{"formula": "barium triselenide", "sg": "P-421m", "case": "-3% strain applied along the [100] axis", "xc": "PET-OMat-S (machine-learned potential)", "energy relative to the unstrained cell [meV/atom]": 2.237, "uniaxial stress, positive in tension [GPa]": -0.807}